{"formula": "MgNiAl4", "sg": "Cmcm", "xc": "r2SCAN", "44 component of the elastic stiffness tensor in Voigt notation [GPa]": 65.7, "55 component of the elastic stiffness tensor in Voigt notation [GPa]": 66.5, "66 component of the elastic stiffness tensor in Voigt notation [GPa]": 52.7}
{"formula": "FePdTeO6", "sg": "C2, monoclinic", "xc": "r²SCAN+U", "calculated band-gap energy [eV]": 0.90}
{"formula": "Au2SbS2", "sg": "C2/m, monoclinic", "xc": "r²SCAN+rVV10", "energy above the hull (EAH) [meV per atom]": 34, "cohesive energy [eV/atom]": 3.46, "mass per unit volume [g/cm^3]": 7.95, "spin-orbit-corrected formation energy per atom [eV/atom]": -0.129}
{"formula": "BaGa2O4", "sg": "Ama2", "xc": "r2SCAN", "mean atoms-in-molecules (AIM) charge on Ba [e]": 1.64, "mean atoms-in-molecules (AIM) charge on Ga [e]": 1.91, "mean atoms-in-molecules (AIM) charge on O [e]": -1.37}
{"formula": "Cu3Pt3Te8", "sg": "R-3m", "xc": "r²SCAN+rVV10", "D(EF) [per eV per atom]": 0.53}
{"formula": "La8NiSn2", "sg": "C2/m, monoclinic", "xc": "r2SCAN", "calculated band-gap energy [eV]": 0.00}
{"formula": "La3Ni4Sn4", "sg": "Immm, orthorhombic", "xc": "r2SCAN", "ε1 at 633 nm": 1.1, "imaginary part of the relative permittivity at 633 nm": 11}
{"formula": "BiNi2FeO6", "sg": "R3, rhombohedral", "xc": "r²SCAN+U", "atomic volume [Å³/atom]": 11.0}